{"formula": "Sc3Pd5Ag", "sg": "#193", "xc": "r2SCAN", "ΔEf [eV per atom]": -0.79}
{"formula": "Ba2As2O7", "sg": "#2", "xc": "r2SCAN", "ΔEf [eV per atom]": -2.28}
{"formula": "CsScUS5", "sg": "#63", "xc": "r2SCAN+rVV10", "ΔEf [eV per atom]": -1.75}
{"formula": "Cs2TlHCl6", "sg": "#107", "xc": "r2SCAN+rVV10", "ΔEf [eV per atom]": -1.51}